Computed values

Compound  Case  Theory  Remark  log10(k_d/s⁻¹) for desorption at 200 °C  log10(k_d/s⁻¹) for desorption at 300 °C  log10(k_d/s⁻¹) for desorption at 400 °C
Zn(C2H5)F(ads) on Rh(111)  -  detailed balance with unit sticking on optB88-vdW//rev-vdW-DF2  the same calculation in rev-vdW-DF2 missed its lab check on binding energies; some starts fell apart, so it may be short-lived  1.8  4.3  5.9
SiI3N(C(CH3)(NCH3))(CH3) adsorbed on Si-terminated IrSi(011) (axes b < a < c)  -  detailed balance with unit sticking on rev-vdW-DF2  this method missed its lab check on binding energies; a lower, chelated state may have been missed  5.4  8.0  9.8
MoF4/MoSi2(110) (tetragonal phase, Mo/Si-terminated)  -  detailed balance with unit sticking on optB88-vdW//rev-vdW-DF2  the same calculation in rev-vdW-DF2 missed its lab check on binding energies  -23.4  -16.0  -10.9
Al(Me-amd)(CH3)2 adsorbed on Co(0001)  Me-amd: N,N'-dimethylacetamidinate  detailed balance with unit sticking on rev-vdW-DF2  this method missed its lab check on binding energies  3.8  6.8  8.8